Computed values

| crystal | space group | method | static relative permittivity |
|---|---|---|---|
| beta-hafnium molybdate | No. 15 | DFT (r2SCAN) | 12.7 |